| Crystal | Case | Method | Remark | Shortest edge of the pseudocubic cell [Å] | Middle edge of the pseudocubic cell [Å] | Longest edge of the pseudocubic cell [Å] |
|---|---|---|---|---|---|---|
| Lu/Ta co-substituted ZrO<sub>2</sub> (monoclinic, P21/c) with cation fractions of 12.5% and 12.5%, respectively | σ = 0, single SQS configuration, Zr<sub>24</sub>Lu<sub>4</sub>Ta<sub>4</sub>O<sub>64</sub> | r2SCAN+rVV10 | not checked against measurements | 5.119 | 5.232 | 5.273 |
| indium-doped o-HfO<sub>2</sub> (Pbcn), dopant content 12.5% of cation sites, compensating oxygen-vacancy content 3.12% of oxygen sites | σ = 0, single SQS configuration, Hf<sub>28</sub>In<sub>4</sub>O<sub>62</sub> | DFT-r2SCAN | not checked against measurements | 4.923 | 5.242 | 5.732 |
| Si/Sn co-substituted ZrO<sub>2</sub> (monoclinic, P21/c) with cation fractions of 6.25% and 6.25%, respectively | σ = 0, single SQS configuration, Zr<sub>28</sub>Si<sub>2</sub>Sn<sub>2</sub>O<sub>64</sub> | DFT-HSE06 | not checked against measurements; a more distorted form of the stress-free monoclinic phase is lower | 5.114 | 5.117 | 5.374 |
| antipolar orthorhombic Pbca HfO<sub>2</sub> | lattice-matched to the polar phase's (011) plane under 0% biaxial strain, in its own preferred orientation by energy | DFT-PBEsol | not checked against measurements | 4.991 | 5.047 | 5.228 |
| orthorhombic antipolar ZrO<sub>2</sub> (space group No. 61, Pbca) containing manganese on 6.25% of its cation sites and charge-balancing oxygen vacancies on 3.12% of its O sites | σ = 0, single SQS configuration, Zr<sub>30</sub>Mn<sub>2</sub>O<sub>62</sub> | DFT (LDA) | not checked against measurements | 4.978 | 5.051 | 5.201 |
| monoclinic HfO<sub>2</sub> (P21/c) with 6.25% of its metal sites occupied by Si and 1.56% of its O sites empty, the vacancies being uncompensated | σ = 0, single SQS configuration, Hf<sub>30</sub>Si<sub>2</sub>O<sub>63</sub> | DFT-HSE06 | not checked against measurements | 5.101 | 5.122 | 5.334 |
| monoclinic (P21/c) ZrO2 with Sc on 6.25% of the cation sites and compensating vacancies on 1.56% of the O sites | clamped to the polar phase's (001) plane at +1% biaxial strain, in its own lowest orientation, one quasi-random Zr30Sc2O63 cell | DFT (LDA) | not checked against measurements | 5.065 | 5.201 | 5.253 |
| polar orthorhombic (Pca21) ZrO2 with Al on 6.25% of the cation sites and compensating vacancies on 1.56% of the O sites | clamped to the polar phase's (111) plane at -1% biaxial strain, in its own lowest orientation, one quasi-random Zr30Al2O63 cell | r2SCAN+rVV10 | not checked against measurements; the best-oriented polar phase is strongly distorted | 5.036 | 5.049 | 5.244 |
| t-phase ZrO<sub>2</sub> (space group P42/nmc) with 12.5 cation% Lu and 12.5 cation% Nb | σ = 0, single SQS configuration, Zr<sub>24</sub>Lu<sub>4</sub>Nb<sub>4</sub>O<sub>64</sub> | r2SCAN+rVV10 | not checked against measurements | 5.092 | 5.109 | 5.189 |
| orthorhombic antipolar HfO<sub>2</sub> (space group No. 61, Pbca) containing strontium on 3.12% of its cation sites and charge-balancing oxygen vacancies on 1.56% of its O sites | epitaxially strained to the (111) plane of the polar phase at +3% biaxial strain, in its own lowest-energy orientation, single Hf<sub>31</sub>SrO<sub>63</sub> SQS | DFT-r2SCAN | not checked against measurements | 5.105 | 5.140 | 5.310 |
| baddeleyite-type (P21/c) Hf<sub>0.5</sub>Zr<sub>0.5</sub>O<sub>2</sub> with La substituting 6.25% of the cations, dopant-compensating vacancies on 1.56% of the O sites and additional uncompensated vacancies on 3.12% of the O sites | σ = 0, single SQS configuration, Hf<sub>15</sub>Zr<sub>15</sub>La<sub>2</sub>O<sub>61</sub> | DFT-r2SCAN | not checked against measurements | 5.141 | 5.242 | 5.310 |
| P42/nmc tetragonal Hf<sub>0.5</sub>Zr<sub>0.5</sub>O<sub>2</sub>, Mg on 6.25% of cation sites, compensating O vacancies on 3.12% of O sites | epitaxially strained to the (001) plane of the polar phase at -2% biaxial strain, in its own lowest-energy orientation, single Hf<sub>15</sub>Zr<sub>15</sub>Mg<sub>2</sub>O<sub>62</sub> SQS | DFT-PBEsol | not checked against measurements; the tetragonal cell is distorted, and is tetragonal only on average | 4.939 | 5.110 | 5.162 |
| P42/nmc HfO<sub>2</sub> containing 6.25 cation% Sc, compensating O vacancies on 1.56% and further uncompensated O vacancies on 1.56% of the O sites | σ = 0, single SQS configuration, Hf<sub>30</sub>Sc<sub>2</sub>O<sub>62</sub> | DFT-PBEsol | not checked against measurements; the tetragonal cell is distorted, and is tetragonal only on average | 5.047 | 5.082 | 5.141 |
| magnesium-doped Hf<sub>0.5</sub>Zr<sub>0.5</sub>O<sub>2</sub> in the polar Pca2_1 phase, Mg on 3.12% of cation sites with compensating V_O on 1.56% of O sites | epitaxially strained to the (111) plane of the polar phase at -3% biaxial strain, in its own lowest-energy orientation, single Zr<sub>16</sub>Hf<sub>15</sub>MgO<sub>63</sub> SQS | DFT-PBEsol | not checked against measurements | 4.994 | 5.023 | 5.166 |
| antipolar Pbca phase of HfO<sub>2</sub> with 75% Zr substitution on the cation sublattice | σ = 0, single SQS configuration, Zr<sub>24</sub>Hf<sub>8</sub>O<sub>64</sub> | r2SCAN+rVV10 | - | 5.022 | 5.074 | 5.250 |
| tetragonal (P42/nmc) ZrO2 with Gd on 12.5% of the cation sites, Ge on 6.25% of the cation sites and compensating vacancies on 3.12% of the O sites | stress-free, one quasi-random Zr26Gd4Ge2O62 cell | DFT (LDA) | not checked against measurements | 5.056 | 5.096 | 5.102 |